- tetragonal CCr₂La₂Si₂ [I4/mmm, no. 139], P = 4 GPa: HSE06 density of states within about 0.2 eV of the Fermi level 0.422 states/eV per atom
- rhombohedral AgCu₅Ni [R3m, no. 160], (0001) in-plane biaxial strain of +2%, no out-of-plane cell relaxation: r2SCAN density of states within about 0.2 eV of the Fermi level 0.436 states/eV per atom, mean in-plane stress, positive in tension 6.494 GPa
- orthorhombic Au₃W [Pmmn, no. 59], [010] axis strained by +1.5%, remaining dimensions unchanged: LAK density of states within about 0.2 eV of the Fermi level 1.016 states/eV per atom
- CoMo2Si2 [C2/m]: r2SCAN density of states within about 0.2 eV of the Fermi level 0.630 states/eV per atom